DFT results

With HSE06, we obtain for Sn2Ge6S4TeSe3 in Cm a theoretical band gap of 0.2 eV.

Calculations on a neutral Ni vacancy in Mg2Ni3B in R-3m (24-atom cell) with r2SCAN yield a density of states within about 0.4 eV of the Fermi level of 0.501 states/eV per atom.

Calculations on the (010) surface plane of NiCu₅Al₆ intermetallic in Cmmm (18.5 Å thick layer) with HSE12s yield a density of states within about 0.2 eV of the Fermi level of 0.162 states/eV per atom.

Calculations on the (10-11) surface of PdAu2 in R-3m (13.5 Å film) with r2SCAN yield a work function of 5.1 eV.

With MACE-MPA-0 (machine-learned potential), we obtain for SrMgZn₂Si₂ (strontium magnesium zinc silicide) in P-3m1 (remark: without LO-TO splitting) a highest zone-center phonon of 251 cm⁻¹.

Calculations on the (100) surface plane of CoCrAs₂ (cobalt chromium arsenide) in Pmn2₁ (5.2 Å thick layer) with rMS-RPBEl yield a density of states within about 0.4 eV of the Fermi level of 0.549 states/eV per atom, a spin polarisation near the Fermi level of 9.48 % and a largest spin moment on one atom of 3.386 μB.

Calculations on the (001) surface of SrNbO3 in Pnma (5.7 Å film) with PBEsol yield a surface energy of 1.3 J/m².

Calculations on the (100) surface plane of Ni₇GaP₂ (nickel gallium phosphide) in I4/mmm (7.2 Å thick layer) with PBEsol yield a work function of 4.8 eV.

With PET-OMat-S (machine-learned potential), we obtain for neutral Pt on the S site (Pt_S) (site 2 of 6) in Pt1 S6 Se2 Sn3 in P3m1 (36-atom supercell, referenced to the pure elements) (remark: doubtful: it includes the strain energy of another functional's geometry) a formation energy of 1.1 eV.

With MS-PBEl, we obtain for Y₂ScAg intermetallic in P4/mmm a density of states within about 0.4 eV of the Fermi level of 1.430 states/eV per atom.

Calculations on Sc₁₄Hf₁₄Ir₁₉Pd₂ intermetallic in P1 (near pair) with r2SCAN yield a shortest distance between the two Pd atoms of 3.137 Å.

Calculations on the (110) surface plane of FrK₂As (francium potassium arsenide) in Fm-3m (11.7 Å thick layer) with HSE06 yield a theoretical smallest direct gap of 0.425 eV.

With PBEsol+DMFT, we obtain for HfMoNb in P4/nmm a largest lasting moment of a d shell in the paramagnet of 0.139 μB, a largest instantaneous moment of a d shell of 1.734 μB and a mass enhancement of the quasiparticles of 1.077.

Calculations on the (001) surface plane of Hf₂Nb₂C₃ (hafnium niobium carbide) in C2/m (5.3 Å thick layer) with r2SCAN yield a density of states within about 0.2 eV of the Fermi level of 0.634 states/eV per atom.

Calculations on the (110) surface plane of ordered Ba₀.₅Ca₀.₅Au in Fm-3m (10.7 Å thick layer) with LDA yield a theoretical band gap of 0.0 eV.

Calculations on Mo1 S1 Se7 W2 Zr1 in Pm with r2SCAN+D3(BJ) yield a density of 7.435 g/cm³, a mean distance to the nearest neighbour of 2.521 Å, a lattice constant a of 5.870 Å, a lattice constant b of 3.361 Å, a lattice constant c of 12.90 Å and a β of the conventional cell of 90.24 °.

Calculations on Cs₃RbCd₂Pb₂ intermetallic in Pm with HSE06 yield a formation energy of -0.2 eV per atom.

Calculations on the (001) surface of Pd3AsSe in C2/m (6.4 Å film) with HSE06 (remark: doubtful: it includes the strain energy of another functional's geometry) yield a surface energy of 0.3 J/m².

Calculations on a (001) thin film of KHgSe (potassium mercury selenide) (ca. 7 Å thick, in the ordered crystal's own setting, outermost K sites occupied by Tl) with HSE06@PBE yield a theoretical band gap of 1.0 eV.

Calculations on the (001) surface plane of Sc₅SnBi₄ intermetallic in I4/m (8.9 Å thick layer) with PBEsol yield a surface energy of 0.6 J/m².

With HSE06, we obtain for the (100) surface plane of Ca₈Mg₂In intermetallic in Imm2 (8.2 Å thick layer) (remark: doubtful: it includes the strain energy of another functional's geometry) a surface energy of 0.5 J/m².

With OFR2, we obtain for BaPt₄Si₄ (barium platinum silicide) in I4/m a density of states within about 0.4 eV of the Fermi level of 0.280 states/eV per atom.

Calculations on Ag3 Hg2 In3 Se6 Te2 in P1 with r2SCAN yield a density of 6.260 g/cm³, a mean distance to the nearest neighbour of 2.652 Å, a lattice constant a of 6.226 Å, a lattice constant b of 6.273 Å, a lattice constant c of 12.21 Å and a mean distance from Te to its 4 nearest neighbours of 2.790 Å.

Calculations on a C-on-P substitution (C_P) in Ag3 P1 Se4 in Pmn2₁ (substitution level 1/4) with r2SCAN yield a lattice constant a of 7.865 Å, a lattice constant b of 7.292 Å, a lattice constant c of 6.609 Å, a mean distance from the doped site to its 4 nearest neighbours of 2.000 Å and a change in volume per atom of -2.828 %.

With LDA, we obtain for a Te-on-As substitution (Te_As) (next to 4 Ga) in Al1 As2 Ga3 N2 in P3m1 (25% Te doping) a density of states within about 0.4 eV of the Fermi level of 0.216 states/eV per atom.

With r2SCAN, we obtain for the (11-20) surface plane of TiPdGe (titanium palladium germanide) in P6₃mc (6.3 Å thick layer) a work function of 4.8 eV.

With HSE06, we obtain for a neutral H interstitial defect (Hᵢ) in MgZr₂Mo intermetallic in P4/mmm (calculated in a cell of 32 atoms) a density of states within about 0.4 eV of the Fermi level of 0.674 states/eV per atom.

Calculations on CdHgZn₆Se₈ (cadmium mercury zinc selenide) in P-42m with r2SCAN yield a lattice constant a of 5.787 Å and a lattice constant c of 11.57 Å.

With r2SCAN, we obtain for Ta substituting for Mg in NiAs-type MgTe in P63/mmc (1 in 36) a substitution energy of 3.1 eV.

With r2SCAN, we obtain for a Si-on-P substitution (Si_P) in Ba1 Ga1 O8 P2 in C2/m (substitution level 1/6) a density of states within about 0.4 eV of the Fermi level of 0.740 states/eV per atom.

Calculations on a Mn-on-Fe substitution (Mn_Fe) in Sc₂Fe₃Ir intermetallic in P6₃/mmc (substitution level 1/18) with PBEsol (remark: doubtful) yield a density of states within about 0.4 eV of the Fermi level of 0.962 states/eV per atom, a net spin moment of the cell of 0.100 μB and a largest spin moment on one atom of 1.451 μB.

Calculations on the (010) surface plane of Pd₂PtGe₂ (palladium platinum germanide) in Cmc2₁ (6.8 Å thick layer) with rev-vdW-DF2 (remark: doubtful: it includes the strain energy of another functional's geometry) yield a surface energy of 1.1 J/m².